Within DFT (PBEsol), Hg4SSeTe2 [R3m] is found to have a formation energy per atom of -0.12 eV/atom.
Within DFT (PBEsol), Ti<sub>3</sub>V<sub>2</sub>CrN<sub>6</sub> [No. 12] is found to have a formation energy per atom of -1.44 eV/atom.
Within HSE06 hybrid DFT, ScTa<sub>2</sub> [No. 227] is found to have a formation energy per atom of 0.26 eV/atom.
Within r2SCAN+D3(BJ), SrCa<sub>5</sub>P<sub>3</sub>At<sub>3</sub> [No. 8] (remark: doubtful: it includes the strain energy of another functional's geometry) is found to have a formation energy per atom of -1.66 eV/atom.
Within r2SCAN meta-GGA, MgAgInSn [Cm] is found to have a formation energy per atom of -0.04 eV/atom.
IrAlS [No. 31] was studied in DFT (PBEsol), where its formation energy per atom equals -0.56 eV/atom.
Within r2SCAN+rVV10, Ti<sub>4</sub>AsPS<sub>4</sub> [No. 10] (remark: doubtful: it includes the strain energy of another functional's geometry) is found to have a formation energy per atom of -1.37 eV/atom.
Within r2SCAN meta-GGA, Mg5GaSn [P4/mmm] is found to have a formation energy per atom of -0.14 eV/atom.
Pd<sub>6</sub>AgAu<sub>3</sub>Sn<sub>2</sub> [No. 8] was studied in PET-MAD-S 1.6 (machine-learned potential), where its formation energy per atom equals -0.30 eV/atom.
Within r2SCAN meta-GGA, Sn<sub>2</sub>GeSe<sub>3</sub> [No. 156] is found to have a formation energy per atom of -0.32 eV/atom.
Sr2Zn3Al4Si [P-4m2] was studied in r2SCAN meta-GGA, where its formation energy per atom equals -0.30 eV/atom.
Within optB88-vdW, La<sub>2</sub>Ti<sub>4</sub>PdRh<sub>3</sub> [No. 38] (remark: doubtful: it includes the strain energy of another functional's geometry) is found to have a formation energy per atom of -0.66 eV/atom.